crystal  functional  remark  result
In0.0625Al0.9375As/AlAs0.125Sb0.875 on InP(001)  HSE06 with spin–orbit coupling  -  electron barrier from the first layer into the second 0.256 eV; hole barrier from the first layer into the second -0.739 eV; calculated first layer's gap 1.66 eV; calculated second layer's gap 1.18 eV
zinc telluride (100) [F$\bar{4}$3m]/strontium disulfide (001) [I4/mcm]  r²SCAN+rVV10  -  work of separation 1.59 J/m²; shortest distance across 2.31 Å; interface dipole -0.333 eV
In0.6875Ga0.3125As/Al0.5Ga0.5As0.5625Sb0.4375 on In0.25Ga0.75As(001)  HSE06 with spin–orbit coupling  -  electron barrier from the first layer into the second 1.02 eV; hole barrier from the first layer into the second -0.114 eV; calculated first layer's gap 0.505 eV; calculated second layer's gap 1.41 eV
junction between GaAs$_{0.5}$P$_{0.5}$ and zinc selenide, coherently strained to (110)-oriented Ge  HSE06 with spin–orbit coupling  -  hole barrier from the first layer into the second 0.773 eV; calculated first layer's gap 1.64 eV; calculated second layer's gap 2.32 eV
barium telluride (100) [Fm$\bar{3}$m]/magnesium cyanamide (01$\bar{1}$2) [R$\bar{3}$m] heterojunction  r²SCAN+rVV10 with HSE06 band edges  -  valence offset (film less substrate) 1.44 eV; conduction offset (film less substrate) -1.55 eV
dihafnium sulfide (0001) [P6$_{3}$/mmc] on a calcium sulfide (100) [Fm$\bar{3}$m] substrate  r²SCAN+rVV10 with HSE06 band edges  this method failed a lab check: a barrier's change between two metals on one substrate  electron barrier 0.145 eV; hole barrier 3.25 eV
P41212 SiO2(001) on R-3m Ge4As2Te7(0001)  r²SCAN+rVV10  -  work of separation 0.780 J/m²; shortest distance across 2.27 Å; interface dipole 2.64 eV
junction between In$_{0.5}$Ga$_{0.5}$As and In$_{0.9375}$Ga$_{0.0625}$As$_{0.625}$P$_{0.375}$, coherently strained to (001)-oriented InP  HSE06 with spin–orbit coupling  -  electron barrier from the first layer into the second -0.000587 eV; hole barrier from the first layer into the second 0.0678 eV; calculated first layer's gap 0.652 eV; calculated second layer's gap 0.719 eV
sodium chloride (100) [Fm$\bar{3}$m]/thallium chloride (110) [Pm$\bar{3}$m], lattice match 2  r²SCAN+rVV10  -  work of separation 0.271 J/m²; shortest distance across 2.96 Å; interface dipole 0.0586 eV
P42/mnm RuO2(100) on Pnma MoO3(100)  r²SCAN+rVV10  this method failed a lab check: work of separation  work of separation 0.195 J/m²
zinc sulfide (100) [F$\bar{4}$3m]/gallium nitride (11$\bar{2}$0) [P6$_{3}$mc] heterojunction  r²SCAN+rVV10 with HSE06 band edges  -  valence offset (film less substrate) -0.305 eV; conduction offset (film less substrate) -0.100 eV
gallium nitride channel with an amorphous Mg$_{0.7}$Al$_{0.3}$O$_{1.15}$ dielectric  r²SCAN with hybrid band edges  a learned potential made the glass  hole barrier 1.50 eV